optB88-vdW//rev-vdW-DF2 predicts that CH3CNCH3(a) → CH3NCCH2(a) + H(a) on the Ru(10-11) facet (remark: not checked against measurements) has a reaction energy relative to isolated adsorbed species, without coadsorbate interactions of -0.20 eV.